Compound & Space group & Method & Heat of formation [eV atom⁻¹] \\
\hline
rhombohedral As$_4$CdIn$_4$Se & R3m, rhombohedral & MACE-MPA-0+D3(BJ) (machine-learned potential) & -0.3 \\
rhombohedral Co$_6$Ir & R-3, rhombohedral & PET-OMat-S (machine-learned potential) & 0.0 \\
Ba2ZrTiO6 & P4/mmm & PBEsol & -3.3 \\
hexagonal CaPt$_5$ & P6/mmm, hexagonal & PET-OMAD-S (machine-learned potential) & -0.5 \\
tetragonal CdMgO$_4$Zn$_2$ & I-42m, tetragonal & WC & -1.7 \\
monoclinic CdHg$_3$Pb$_2$Se$_2$Te$_4$ & Cm, monoclinic & PET-MAD-S 1.6 (machine-learned potential) & -0.4 \\
orthorhombic CHf$_3$N$_2$ & Immm, orthorhombic & SevenNet-l3i5 (machine-learned potential) & -1.6 \\
cubic AgAu$_3$Mg$_4$ & Im-3m, cubic & PBE+D4 & -0.4 \\